| formula | space group | system | measured | theory | remark | result |
|---|---|---|---|---|---|---|
| RbLuO2 | P63/mmc | - | - | GGA-PBEsol | without LO-TO splitting | highest Γ-point phonon frequency 489 cm^-1 |
| titanium trialuminide | No. 194 | neutral Al-on-Ti antisite defect, 48-atom cell, Ti-rich | - | HSE | doubtful: it includes the strain energy of another functional's geometry | formation energy 2.07 eV |
| LaYAuSi3 | Fmmm | Cd substituting for Au, 1 in 4 | - | vdW-DF-C09 | doubtful: it includes the strain energy of another functional's geometry | substitution energy 1.57 eV |
| Mo6IrPt | No. 200 | neutral vacancy on the Mo sublattice, 32-atom cell | - | r²SCAN | - | density of electronic states g(E) within roughly 0.4 eV on either side of the Fermi level 0.978 states/eV per atom |
| layered LiRhO2 | - | Cd-for-Li substitution, 1 in 13 | - | WC | doubtful: it includes the strain energy of another functional's geometry | substitution energy 4.02 eV |
| AgCuS6 | No. 12 | 2D slab, 2 layers | - | r2SCAN+D3(BJ) | - | density of electronic states g(E) within roughly 0.2 eV on either side of the Fermi level 0.330 states/eV per atom |
| chalcopyrite ZnSiAs2 | I-42d | Cd substituting for Zn, 1 in 8 | - | r²SCAN | - | substitution energy 0.49 eV |
| HgZn3SeTe3 | R3m | Al substituting for Hg (site 2 of 2), 25% Al | - | DFT-LDA | - | calculated occupied-unoccupied gap 0.000 eV |
| Y3Pt2Ga4 | No. 12 | - | - | PET-OMat-S (machine-learned potential) | - | bulk modulus B 89 GPa |
| Ti4W | No. 11 | (010) face, 9.1 Å film | - | optPBE-vdW | - | workfunction 4.46 eV |
| TaW5 | C2/m | (100) surface, 4.8 Å film | - | PET-MAD-S 1.6 (machine-learned potential) | - | surface energy per unit area 4.41 J m⁻² |
| WAlN2 | No. 156 | neutral W-on-Al antisite defect (site 1 of 2), 32-atom cell | - | r²SCAN | - | density of electronic states g(E) within roughly 0.4 eV on either side of the Fermi level 0.221 states/eV per atom |
| MnFe2Co3 | No. 123 | (110) face, 8.0 Å film | - | MEAM (force field) | - | surface energy per unit area 2.18 J m⁻² |
| Ba3CaGe2O8 | No. 164 | - | - | DD-r2SCANH | - | calculated largest Eg near the Fermi energy 7.395 eV; calculated occupied-unoccupied gap 7.395 eV |
| cubic zinc dioxide | - | B-for-Zn substitution, 1 in 8 | - | DFT-LDA | doubtful: it includes the strain energy of another functional's geometry | substitution energy 0.21 eV |
| Al2SiSe | I-42d | (110) surface, 4.0 Å film | - | GGA-PBEsol | - | conduction band minimum below the vacuum level 4.01 eV |
| SrCa2Zn9 | No. 12 | Mg-for-Zn substitution (site 3 of 3), 1 in 27 | - | r²SCAN | - | unit-cell edge length a 9.638 Å; unit-cell edge length b 5.527 Å; lattice constant c 9.192 Å; avg. dopant–NN distance (7 neighbors) 2.793 Å; volume change per atom 1.409 % |
| Ti5PtZn2 | No. 139 | (100) face, 5.7 Å film | - | HSE | - | calculated VBM–CBM gap 0.00 eV |
| CdCl2-type magnesium dichloride | - | - | - | HSE06+D3 | - | effective mass of electrons 0.38 m0 |
| ordered ZnSe0.125Te0.875 | No. 25 | Cu-for-Zn substitution (site 5 of 6), 1 in 16 | - | GGA-PBEsol | - | substitution energy 1.06 eV |
| lanthanum monosilicate | No. 14 | Y-for-La substitution (8-fold site), 1 in 8 | La2SiO5 (P21/c): optical gap 4.94 eV (undoped, indirect Tauc plot, diffuse reflectance) | HSE | - | calculated largest Eg near the Fermi energy 6.205 eV; calculated occupied-unoccupied gap 6.205 eV |
| Fe3PdPt3Ni2 | Cm | - | - | OFR2 | - | magnetic moment 1.33 μB/atom |
| RbSrCl2Br | No. 127 | (101) face, 9.4 Å film | - | PET-MAD-S 1.6 (machine-learned potential) | - | surface energy per unit area 0.29 J m⁻² |
| Sr2CrN3 | No. 2 | (001) face, 18.1 Å film | - | HSE | - | calculated minimum direct energy gap 2.173 eV |